DFT results

Crystal, Symmetry, Method, Remark, Mixing energy relative to ZrSnO4 and ZrTiO4 in the I41/amd structure [meV per atom]
Zr2TiSnO8, "I-4m2, no. 119", PBE, doubtful: the cell and its end members may not have kept one structure, 9.463